Computed values

1. aqueous cleavage of the Si-O bond of Si(OH)F2-OH by two HF, explicit solvation by 3 extra waters, 1 molar etchant in preassociated form, associative channel: LC-ωPBE-D3(BJ)/SMD//B3LYP-D4 (remark: this method missed its lab check) ΔG‡(25 °C, largest rise from reactants or any earlier minimum) 44.2 kJ mol⁻¹, log10 k (Eyring, per bond, k in s⁻¹, 25 °C, 1 M preassociated etchant) 5.1
2. the aqueous cleavage of the Si-N bond of Si(NH2)2F-N(SiH3)2 (a cluster model of silicon nitride) by water (helped by NH3), 3 further explicit waters, etchant at 1 mol/L, an alternative to the lowest path found, associative path: PBE0-D3(BJ)/SMD//B3LYP-D4 (remark: this method missed its lab check; ωB97M-V's Si-N barriers are far below those from measured etch rates) ΔG‡(25 °C, largest rise from reactants or any earlier minimum) 70.7 kJ mol⁻¹
3. the aqueous oxidation of the Si-Si bond of SiF3-SiH2PH2 (a cluster model of phosphorus-doped silicon) by peracetic acid, 3 further explicit waters, etchant at 1 mol/L, multistep oxidation: ωB97M-V/C-PCM//B3LYP-D4 (remark: this method missed its lab check) ΔG‡(25 °C, largest rise from reactants or any earlier minimum) 69.1 kJ mol⁻¹, log10 of the per-bond transition state theory rate in s⁻¹ at 25 °C in 1 M etchant 0.7
4. aqueous cleavage of the Si-Si bond of SiH2(NH2)-SiH3 (a cluster model of silicon-rich nitride) by F⁻, 1 M etchant, 3 more waters treated explicitly, associative channel: DLPNO-CCSD(T)/CBS//B3LYP-D4 plus ωB97M-V/SMD solvation (remark: this method missed its lab check) ΔG‡(25 °C, largest rise from reactants or any earlier minimum) 78.3 kJ mol⁻¹, log10 of the per-bond transition state theory rate in s⁻¹ at 25 °C in 1 M etchant -0.9